One impact of a neutral 25 eV Ar atom on α-quartz SiO2(0001) with 9.7 geminal silanols per nm² (incident along the normal, aimed at a point 0.1 Å from the highest Si atom, on a line that passes 1.36 Å from O at the top and 1.42 Å from O 0.2 Å below the top, slab at 0 K) was studied in r2SCAN molecular dynamics (remark: the total energy wasn't well conserved; one trajectory, not a mean), where its largest recoil energy imparted to any one silicon atom of the target equals 3.53 eV, its largest recoil energy imparted to any one oxygen atom of the target equals 4.49 eV and its largest recoil energy imparted to any one hydrogen atom of the target equals 0.50 eV.